At the GLLB-SC level, Bi2Te3 [R-3m] shows an electron effective mass m* of 0.11 m₀. Experimentally, it has an electron mass of 0.58 m_e (tetradymite, density-of-states).